Simulation summary

The reaction O-Ta(NMe2)4* + H2O → O-Ta(NMe2)3(OH)* + HNMe2 (co-reactant's ligand exchange; following O-H* + Ta(NMe2)5 → O-Ta(NMe2)4* + HNMe2; the grafted Ta is bonded to one O of the surface) on α-cristobalite SiO2(101) with 4.9 single Si-OH groups per nm² (in-plane supercell area 1.63 nm²) was studied in r2SCAN+rVV10, where its zero-point correction to the activation barrier (from the adsorbed state) equals -0.10 eV, its zero-point correction to the transition-state energy (relative to the separated reactants) equals 0.02 eV, its zero-point correction to the adsorption energy before reaction equals 0.12 eV and its zero-point correction to the reaction energy (from the separated reactants to the separated products) equals 0.06 eV.

Within rev-vdW-DF2//r2SCAN+rVV10, the etch step (*Si)2(*SiH)SiF + HF(g) + HF(g) → (*Si)(*SiH)SiF2 + *SiH + HF(g) (HF breaking the Si-Si back bond, with a second HF as the proton's relay) on Si(100)-(2×1):H with one H on each dimer atom (1.18 nm² slab cell) (remark: r2SCAN+rVV10 missed its lab check on barriers) is found to have an activation barrier (from the adsorbed state) of 1.25 eV, a transition-state energy (relative to the separated reactants) of 0.55 eV and a reverse barrier (from an intermediate) of 1.56 eV.